Computed values

r2SCAN+U run on Li4Ti7O16 (Pnnm) finished: B0 = 95 GPa